YAG (Y3Al5O12) (Ia-3d), interstitial Ar / hybrid DFT (HSE06) (remark: this charge state isn't settled) / nearest-neighbor Ar-O distance (charge state 0) 2.34 Å